Simulation summary

1. amorphous 1:4:1 indium-gallium-zinc oxide, O atom (bonded to 1 In and 2 Ga; 3.06 Å from the defect) at an O vacancy holding one H (charge +1; as H on metal; the missing O was bonded to 3 Ga; nearest metals Ga at 1.8 Å, Ga at 2.0 Å, Ga at 2.2 Å, Ga at 3.1 Å and Zn at 3.1 Å): r2SCAN meta-GGA (remark: such values missed their lab check; a learned potential made the glass) electric quadrupole coupling constant C_Q of the O-17 nucleus 5.48 MHz, asymmetry parameter η of the electric field gradient tensor 0.67
2. N on As's site in free-standing monolayer arsenene (buckled honeycomb): rev-vdW-DF2 charge state with the lowest formation energy at midgap EF 0.00 e
3. bare Mo(110), ordered monolayer of the amine C18H39N (R-NH2 → RNH2*, R = octadecyl), 4.09 molecules per nm², 2 per cell: r2SCAN+rVV10 on rev-vdW-DF2 geometries (remark: not checked against measurements) grafting energy per molecule from the vapour onto the ungrafted surface (favourable when negative) -2.63 eV, bare-surface work function Φ0 4.77 eV
4. Se + Nb system (two neutral atoms in free space), pair energy minus the sum of the isolated-atom energies, lowest state found: scalar-relativistic LDA (remark: not checked against measurements) pair interaction energy at an interatomic distance of 1.3 Å 43.56 eV, pair interaction energy at an interatomic distance of 1.4 Å 26.31 eV, pair interaction energy at an interatomic distance of 1.5 Å 14.66 eV, pair interaction energy at an interatomic distance of 1.6 Å 6.857 eV, pair interaction energy at an interatomic distance of 1.8 Å -1.722 eV, pair interaction energy at an interatomic distance of 2 Å -5.127 eV